Compound; Space group; Case; Functional; Half the trace of the surface stress tensor (tensile positive) [N/m]
Ce2Ni5B4; C2/m; (110) surface, ending in B over Ni; DFT (r2SCAN); 1.8
β-NbH; -; (110)-oriented surface, terminated by half a layer of Nb over NbH2; DFT (r2SCAN); 1.7
Heusler Ru2FeSn; -; (100)-oriented surface, terminated by half a layer of Ru over FeSn; DFT (r2SCAN); 1.1
CuMnCrO4; No. 74; (011)-oriented surface, terminated by half a layer of Mn over Cu; DFT (r2SCAN); -1.0
YRuO3; Pnma; (100) surface, ending in 2 O over Y; DFT (r2SCAN); 0.8
Ca4PNSe; No. 63; (010)-oriented surface, terminated by Ca over Ca and PSe; DFT (r2SCAN); 0.9
YTiAs; No. 129; (001)-oriented surface, terminated by Y over As; DFT (r2SCAN); 0.4
YScPd; No. 62; (001)-oriented surface, terminated by Y over Pd; DFT (r2SCAN); 0.9
PtSn4; No. 68; (110)-oriented surface, terminated by Sn over Sn and Pt; DFT (r2SCAN); 0.3
kagome FeSn; -; (10-10)-oriented surface, terminated by half a layer of FeSn over Sn; DFT (r2SCAN); 1.5
C14 YOs2; P63/mmc; (0001) surface, ending in half a plane of Os over Y; DFT (r2SCAN); 0.2
BiZr2O2; I4/mmm; (101) surface, ending in Zr over O; DFT (r2SCAN); -0.4
LaCuMnSe3; No. 11; (001)-oriented surface, terminated by Se over MnSe; DFT (r2SCAN); 2.1
C9H10CeNO12; No. 2; (100)-oriented surface, terminated by H over O (out of HO), H (out of HO) and 2 O; r2SCAN+rVV10; 0.2
CaAg4Sb2; R-3m; (10-14) surface, ending in Ag over Ag and Sb; DFT (r2SCAN); 0.6
Ba2MnIr3O12; No. 166; (0001)-oriented surface, terminated by half a layer of Mn over Ba; DFT (r2SCAN); -1.2